{"formula": "K2PbBe2F8", "sg": "R-3m", "xc": "BSE on r2SCAN", "beryllium K-edge XANES linear dichroic signal [Mb]": 3.37, "BSE depth of the lowest-energy Be K-edge XAS peak below the CBM [eV]": -2.0}
{"formula": "beryllium diphosphide", "sg": "C2/c", "xc": "BSE on r2SCAN", "beryllium K-edge XANES linear dichroic signal [Mb]": 1.37, "BSE depth of the lowest-energy Be K-edge XAS peak below the CBM [eV]": -2.7}
{"formula": "Be2Sn2AsP3", "sg": "C2", "xc": "BSE on r2SCAN", "beryllium K-edge XANES linear dichroic signal [Mb]": 1.47, "BSE depth of the lowest-energy Be K-edge XAS peak below the CBM [eV]": -2.0}
{"formula": "Hg3BeTe4", "sg": "P-43m", "xc": "BSE on r2SCAN", "beryllium K-edge XANES linear dichroic signal [Mb]": 0.00, "BSE depth of the lowest-energy Be K-edge XAS peak below the CBM [eV]": -2.3}